Simulation summary

SrIrSn [P4/nmm] was studied in HSE06, where its c33 equals 65.08 GPa, its c44 equals 26.20 GPa, its Poisson's ratio νH in the Hill approximation equals 0.233, its polycrystalline longitudinal elastic wave velocity vl equals 3.511 km s⁻¹, its transverse elastic wave velocity in the polycrystal equals 2.071 km s⁻¹ and its ΘD (elastic) equals 231.9 K.
Hf₄AgZn [P4/mmm] was studied in PBEsol, where its c33 equals 151.3 GPa, its c44 equals 87.00 GPa, its ħω_p (directional average) equals 3.293 eV, its Drude plasma frequency for light polarized in the basal plane equals 3.555 eV, its Drude plasma energy ħω_p along the c axis equals 2.694 eV and its ρ0λ averaged over transport directions equals 17.26 10⁻¹⁶ Ω m².
Within PBEsol, BaCuSi₂ [R3̄m] is found to have a c33 of 110.0 GPa, a c44 of 54.89 GPa, a ħω_p (directional average) of 4.057 eV, a Drude plasma frequency for light polarized in the basal plane of 4.434 eV, a Drude plasma energy ħω_p along the c axis of 3.168 eV and a ρ0λ averaged over transport directions of 18.93 10⁻¹⁶ Ω m².